Formula; Case; Theory; Remark; Highest-frequency Γ mode without LO–TO splitting [cm-1]
ordered Cd0.5Zn0.5Cl2; two-dimensional (2D) nanosheet, in-plane strain: +3.6%, biaxial; LDA; without LO-TO splitting; 246